Simulation summary

r2SCAN+SOC gives YSc2In3Se6 [C2/m] a calculated band gap of 0.55 eV.
GGA-PBEsol predicts that KLi2F3 [I4/mmm] has a volume of 11.5 Å³/atom.
PBEsol+SOC predicts that Zr2CrMn2Fe [C2/m] (remark: doubtful) has a magnetic moment of 0.54 μB/atom.
HSE12s predicts that Ta2ZrN3 [Ima2] has a density of states within about 0.4 eV of the Fermi level of 0.194 states/eV per atom.
GGA-PBEsol predicts that MgZn4Se3Te2 [Cm] (remark: doubtful) has a static dielectric constant of 10.3.
HSE06 predicts that SrCaMg4Ga2Sn2 [Amm2] has a volume of 25.4 Å³/atom.
HSE06 predicts that TiPd5Zn [P4/mmm] has a volume of 15.5 Å³/atom.
GGA-PBEsol gives BeZnSi2Sb4 [I-4] a calculated band gap of 0.47 eV.
BEEF-vdW gives CaRu2P2 [I4/mmm] a density of states within about 0.2 eV of the Fermi level of 0.280 states/eV per atom.
r²SCAN predicts that K2GaF5 [P4/mmm] has a calculated band gap of 6.70 eV.
TASK predicts that CsYTlInI6 [R3] (remark: doubtful) has an electron effective mass of 3.30 m_e.
MACE-MPA-0 (machine-learned potential) gives Ta2CrIr [P4/mmm] (at 4 GPa) a volume of 15.1 Å³/atom.